Q: What does HSEsol give for the (Si_Hf–Si_Hf) defect complex in hafnon (HfSiO4) (in its lowest form at each charge) (remark: not checked against measurements)?
A: The transition level above valence band (0/-2) is 4.30 eV, the pressure coefficient of the transition level's height above the valence band (0/-2) is 70 meV/GPa and the pressure coefficient of the transition level's depth below the conduction band (0/-2) is -48 meV/GPa.

Q: What does HSE06 give for the (S_C–S_C) defect complex in diamond (C) (in its lowest form at each charge)?
A: The transition level above valence band (+1/0) is 3.22 eV, the pressure coefficient of the transition level's height above the valence band (+1/0) is 1 meV/GPa and the pressure coefficient of the transition level's depth below the conduction band (+1/0) is 4 meV/GPa.